DFT results

formula  theory  remark  result
In$_{0.1875}$Ga$_{0.8125}$Sb/Al$_{0.25}$Ga$_{0.75}$As$_{0.25}$Sb$_{0.75}$ heterojunction, coherently strained to (001)-oriented GaSb  HSE06 + SOC  -  band offset CBM(Al$_{0.25}$Ga$_{0.75}$As$_{0.25}$Sb$_{0.75}$) − CBM(In$_{0.1875}$Ga$_{0.8125}$Sb) 0.0390 eV; band offset VBM(In$_{0.1875}$Ga$_{0.8125}$Sb) − VBM(Al$_{0.25}$Ga$_{0.75}$As$_{0.25}$Sb$_{0.75}$) 0.227 eV; calculated energy gap of In$_{0.1875}$Ga$_{0.8125}$Sb 0.425 eV; calculated energy gap of Al$_{0.25}$Ga$_{0.75}$As$_{0.25}$Sb$_{0.75}$ 0.691 eV
rhombohedral RbLuSe$_{2}$(0001)/trigonal MgCl$_{2}$(0001)  r2SCAN+rVV10  -  ideal work of separation 0.120 J m⁻²; shortest nearest-neighbor distance across the interface 3.34 Å; interface dipole (ID) -0.209 eV
cubic AuZn(100)/tetragonal Ba$_{4}$As$_{2}$O(001)  r2SCAN+rVV10 with HSE06 band edges  this method failed a lab check: a barrier's change between two metals on one substrate  barrier height Φ$_{Bn}$ 0.668 eV; barrier height Φ$_{Bp}$ 0.464 eV
Fm-3m Cu(110) on P63mc AlN(11-20)  r2SCAN+rVV10  this method failed a lab check: work of separation  ideal work of separation 1.81 J m⁻²
P63/mmc WS2(0001) on I4/mcm SrS2(112)  r2SCAN+rVV10 with HSE06 band edges  -  band offset VBM(WS$_{2}$) − VBM(SrS$_{2}$) -0.786 eV; band offset CBM(WS$_{2}$) − CBM(SrS$_{2}$) -1.66 eV
Ag(111) on a VN(001) (rock salt type) substrate  r2SCAN+rVV10  -  contact angle 83.0 °; equilibrium interfacial distance d$_{0}$ 2.50 Å
rhombohedral RbDyO$_{2}$(10$\bar{1}$4)/cubic CsBr(110)  r2SCAN+rVV10  -  ideal work of separation 0.314 J m⁻²; shortest nearest-neighbor distance across the interface 3.10 Å; interface dipole (ID) -0.473 eV
hexagonal MoN(10$\bar{1}$0)/cubic CdS(100)  r2SCAN+rVV10  -  shortest nearest-neighbor distance across the interface 2.28 Å; interface dipole (ID) -2.12 eV
In$_{0.5625}$Al$_{0.25}$Ga$_{0.1875}$As/In$_{0.0625}$Ga$_{0.9375}$As$_{0.5625}$Sb$_{0.4375}$ heterojunction, coherently strained to (001)-oriented InP  HSE06 + SOC  -  band offset CBM(In$_{0.0625}$Ga$_{0.9375}$As$_{0.5625}$Sb$_{0.4375}$) − CBM(In$_{0.5625}$Al$_{0.25}$Ga$_{0.1875}$As) 0.167 eV; band offset VBM(In$_{0.5625}$Al$_{0.25}$Ga$_{0.1875}$As) − VBM(In$_{0.0625}$Ga$_{0.9375}$As$_{0.5625}$Sb$_{0.4375}$) -0.500 eV; calculated energy gap of In$_{0.5625}$Al$_{0.25}$Ga$_{0.1875}$As 0.981 eV; calculated energy gap of In$_{0.0625}$Ga$_{0.9375}$As$_{0.5625}$Sb$_{0.4375}$ 0.648 eV
film of cubic AlAs(110) on sillenite-type Bi$_{12}$GeO$_{20}$(110)  r2SCAN+rVV10 with HSE06 band edges  -  band offset VBM(AlAs) − VBM(Bi$_{12}$GeO$_{20}$) 1.54 eV; band offset CBM(AlAs) − CBM(Bi$_{12}$GeO$_{20}$) 0.146 eV
P4/nmm LaOF(100) on I-42d CuInSe2(110)  r2SCAN+rVV10 with HSE06 band edges  -  band offset VBM(LaOF) − VBM(CuInSe$_{2}$) -2.70 eV; band offset CBM(LaOF) − CBM(CuInSe$_{2}$) 2.95 eV
P-3m1 Ta2C(01-11) on P4/nmm NaMgAs(101)  r2SCAN+rVV10 with HSE06 band edges  this method failed a lab check: a barrier's change between two metals on one substrate  barrier height Φ$_{Bn}$ 0.217 eV; barrier height Φ$_{Bp}$ 1.54 eV